{"compound": "calcium magnesium tungsten oxide (CaMgW2O8)", "space_group": "C2/m", "method": "HSE", "ΔH_f [eV per atom]": -2.5}
{"compound": "MgMo2O12Ta2Ti", "space_group": "Cmmm", "method": "r²SCAN+rVV10", "density ρ [g cm⁻³]": 6.79, "cohesive energy per atom [eV per atom]": 6.66, "density of states at the Fermi energy [per eV per atom]": 0.087}